Computed values

| formula | symmetry | case | method | remark | result |
|---|---|---|---|---|---|
| Ti4CO3 | Pm-3m | - | RPA@r²SCAN | - | formation enthalpy -2.16 eV per atom |
| Ba₂PtSi | Amm2 | substitutional Al on the Si site (Al_Si), 1-in-8 replacement | hybrid DFT (HSE06) | - | substitution energy E_sub 0.63 eV |
| Ba₂TaRuO₆ | Cmmm | - | DFT (r2SCAN) | - | length of lattice vector a 8.140 Å; lattice constant b 8.142 Å; cell length c 4.044 Å |
| CdZn₂Te₃ (100) | Cmc2₁ | 6.6 Å thick film | DFT-PBEsol | - | ionization potential (IP) 5.56 eV |
| alpha-PbO2-type titanium dioxide | - | substitutional As on the O site (As_O), 1-in-32 replacement | DFT (LDA) | - | net spin magnetic moment per cell 1 μ_B; largest single-site spin moment (m_max) 0.397 μ_B |
| NiAu₂Zn₂ (001) | C2/m | 5.3 Å thick film | DFT (r2SCAN) | - | mean density of states in a window of roughly ±0.2 eV centred on EF 0.382 states/eV per atom |
| Au2Ag6Sb | - | (010) film, about 13 Å thick (on the ordered crystal's own axes), with Hg for the outermost Ag | DFT (r2SCAN) | - | work function φ 4.41 eV |
| Ta₂Nb₉ (001) | C2/m | 18.6 Å thick film | HSEsol | - | calculated band gap 0.00 eV |
| PbTi₂SnO₆ | Amm2 | substitutional Mn on the Ti site (Mn_Ti), 1-in-8 replacement | vdW-DF2 | - | net spin magnetic moment per cell 3 μ_B; largest single-site spin moment (m_max) 2.442 μ_B |
| ZrPtGe | P6₃mc | substitutional Ga on the Ge site (Ga_Ge), 1-in-12 replacement | r²SCAN+SOC | - | mean density of states in a window of roughly ±0.4 eV centred on EF 0.157 states/eV per atom |
| YPt₄GaAl₂ | R-3m | neutral Ga vacancy (V_Ga), 32-atom simulation cell, with respect to the elemental phases | hybrid DFT (HSE06) | doubtful: it includes the strain energy of another functional's geometry | defect formation enthalpy ΔHf 1.55 eV |
| Ru2Ni2Cu | I4/mmm | (110) surface, 7.4 Å film | LDA (VWN) | doubtful: it includes the strain energy of another functional's geometry | surface energy 2.97 J/m2 |
| Sc₆RhAs₂ | P-62m | - | DFT-PBEsol | - | C33 127.1 GPa; C44 62.71 GPa; ν (Hill average) 0.291; vL (polycrystal) 5.509 km s⁻¹; transverse acoustic velocity vT in polycrystalline form 2.991 km s⁻¹; Debye temperature from elastic constants 369.2 K |
| RuCo₂NiRh₂Al₆ | Pmm2 | - | DFT-PBEsol | - | vL (polycrystal) 6.935 km s⁻¹; transverse acoustic velocity vT in polycrystalline form 3.923 km s⁻¹; Debye temperature from elastic constants 562.0 K |
| MgCdSSe | P3m1 | substitutional Sb on the S site (Sb_S) (site 3 of 3), 1-in-9 replacement | hybrid DFT (HSE06) | - | calculated largest Eg near the Fermi energy 0.809 eV; calculated E_LUMO − E_HOMO 0.809 eV; net spin magnetic moment per cell 1 μ_B; largest single-site spin moment (m_max) 0.329 μ_B |
| YSc₄ (110) | I4/mmm | 4.7 Å thick film | DFT (LDA) | doubtful: it includes the strain energy of another functional's geometry | surface energy 1.14 J/m2 |
| Hf₆PdGa₂ | P-62m | neutral Ar in an interstitial position (Arᵢ), 27-atom simulation cell, with respect to the elemental phases | r²SCAN+SOC | doubtful: it includes the strain energy of another functional's geometry | defect formation enthalpy ΔHf 6.66 eV |
| silver metaborate (001) | C2/c | 7.6 Å thick film | hybrid DFT (HSE06) | - | ionization potential (IP) 7.35 eV |
| Mg₄Rh₂SnGe (11-20) | P-6m2 | 4.4 Å thick film | hybrid DFT (HSE06) | - | work function φ 3.90 eV |
| Th2NSbO | I-4m2 | - | SCAN+rVV10 | - | harmonic average of the effective mass of holes over crystal directions 0.291 m_e |
| Cs₂PdSeTe | Cm | substitutional Bi on the Te site (Bi_Te), 1-in-7 replacement | r²SCAN+D3(BJ) | - | net spin magnetic moment per cell 1 μ_B; largest single-site spin moment (m_max) 0.250 μ_B |
| FrCu3S2 | P-3m1 | neutral O interstitial, 36-atom cell | mBEEF | - | calculated largest Eg near the Fermi energy 1.649 eV; calculated E_LUMO − E_HOMO 0.000 eV |
| Ti₂Ru (100) | I4/mmm | 6.1 Å thick film | vdW-DF-cx | - | mean density of states in a window of roughly ±0.2 eV centred on EF 1.287 states/eV per atom |
| PtTiNb2S8 | P3m1 | neutral Pt-on-S antisite (site 2 of 8), 36-atom cell | rVV10 | - | mean density of states in a window of roughly ±0.4 eV centred on EF 0.431 states/eV per atom |
| Ca₅Zn₄Ga (101) | P4/mmm | 14.2 Å thick film | DFT (r2SCAN) | - | calculated band gap 0.00 eV |
| Rh2AgSn4 | R-3m | Fe substituting for Rh, 1 in 8 | DFT (r2SCAN) | - | length of lattice vector a 4.286 Å; cell length c 27.98 Å; doped-site bond distance d_avg, averaged over the 8 nearest neighbours 2.710 Å; relative change in volume per atom 0.018 % |
| Al₆C₃N₂ | R-3m | substitutional vanadium on the Al site (next to 1 N), 1-in-24 replacement | DFT (r2SCAN) | doubtful: the moment doesn't fit the electron count, so bands are partly filled on this k-mesh | net spin magnetic moment per cell 2.25 μ_B; largest single-site spin moment (m_max) 1.534 μ_B |
| nickel selenide | R-3m | ultrathin sheet, 2-layer | DFT (LDA) | - | mean density of states in a window of roughly ±0.2 eV centred on EF 0.779 states/eV per atom |
| Pt2Al3 | P-3m1 | In substituting for Pt, 3.57% In | DFT (r2SCAN) | - | mean density of states in a window of roughly ±0.4 eV centred on EF 0.151 states/eV per atom |
| Ge3Si5 | P2/m | P substituting for Si (site 3 of 5), 1 in 20 | DFT-PBEsol | - | substitution energy E_sub 0.24 eV |
| SiBiSe3 | R-3 | Al substituting for Si, 1 in 6 | r²SCAN+D3(BJ) | - | substitution energy E_sub -0.08 eV |
| HfZr2TiO8 | Imm2 | - | DFT-PBEsol | - | max. Γ phonon freq. (computed cell) 787.1 cm⁻¹; alloy formation enthalpy from the Immm parent compounds Hf₃TiO₈ and Zr₃TiO₈ -0.423 meV per atom |